aluminum nitride (AlN), Li–Be defect pair (Li_Al–Be_Al), charge -1, spin 1, about C1 symmetry, nucleus: Al with 4 N at 1.87 to 1.91 Å, 4.64 Å from the atom with the most spin by DD-PBE0 on HSE06 geometries (remark: the isotropic part lacks core polarization) -> ²⁷Al isotropic hyperfine coupling constant -13.2 MHz, ²⁷Al dipolar hyperfine coupling b (A∥ = a_iso + 2b) 0.51 MHz
alpha-aluminium oxide (No. 167), Ge–C defect pair (Ge_Al–C_O), charge +1, spin 1, about C1 symmetry, nucleus: Al with 5 O at 1.84 to 1.97 Å and 1 C at 1.98 Å, 1.98 Å from the atom with the most spin by HSE06 (remark: the isotropic part lacks core polarization) -> ²⁷Al isotropic hyperfine coupling constant 17.5 MHz, ²⁷Al dipolar hyperfine coupling b (A∥ = a_iso + 2b) 5.18 MHz
carbon (C) (No. 227), B–Al defect pair (B_C–Al_C), charge -1, spin 1/2, about C3v symmetry, nucleus: Al with 3 C at 1.78 Å and 1 B at 1.86 Å, part of the defect, 1.86 Å from the atom with the most spin by PBEsol on HSE06 geometries (remark: the isotropic part lacks core polarization) -> ²⁷Al isotropic hyperfine coupling constant 148 MHz, ²⁷Al dipolar hyperfine coupling b (A∥ = a_iso + 2b) 47.0 MHz
β-gallia, Be–Al defect pair (Be_Ga–Al_Ga), charge +1, spin 1, on the Ga site with 4 O at a mean 1.84 Å and the Ga site with 6 O at a mean 2.00 Å, about C1 symmetry, nucleus: Al with 6 O at 1.89 to 2.00 Å, part of the defect, 4.58 Å from the atom with the most spin by DD-PBE0 on HSE06 geometries (remark: the isotropic part lacks core polarization) -> ²⁷Al isotropic hyperfine coupling constant -0.16 MHz, ²⁷Al dipolar hyperfine coupling b (A∥ = a_iso + 2b) 0.18 MHz